Computed values

| Formula | Space group | Functional | Result |
|---|---|---|---|
| Sr₂NiIn₂ | C2/m | r²SCAN | interband contribution to ε_2 at 0.5 eV 67; interband contribution to ε_2 at 0.75 eV 40; interband contribution to ε_2 at 1 eV 24; interband contribution to ε_2 at 1.25 eV 18; interband contribution to ε_2 at 1.5 eV 19; interband contribution to ε_2 at 2 eV 12 |
| AuGeTe3 | C2/m | r2SCAN+rVV10 | interband contribution to ε_2 at 0.5 eV 9.1; interband contribution to ε_2 at 0.75 eV 11; interband contribution to ε_2 at 1 eV 16; interband contribution to ε_2 at 1.25 eV 16; interband contribution to ε_2 at 1.5 eV 17; interband contribution to ε_2 at 2 eV 15 |
| HfMoGa | Imma | r²SCAN | interband contribution to ε_2 at 0.5 eV 59; interband contribution to ε_2 at 0.75 eV 33; interband contribution to ε_2 at 1 eV 30; interband contribution to ε_2 at 1.25 eV 31; interband contribution to ε_2 at 1.5 eV 32; interband contribution to ε_2 at 2 eV 24 |
| Mo3PdN | Pm-3m | r²SCAN | interband contribution to ε_2 at 3 eV 15; interband contribution to ε_2 at 5 eV 9.5 |